Computed values

| Formula | Space group | Theory | Remark | m<sub>e</sub>* [m₀] |
|---|---|---|---|---|
| Sn<sub>2</sub>Ge<sub>2</sub>S<sub>3</sub>Te | Pm, monoclinic | rev-vdW-DF2 | doubtful | 0.35 |
| Cd<sub>3</sub>HgSeS<sub>3</sub> | Pm, monoclinic | r²SCAN | - | 0.10 |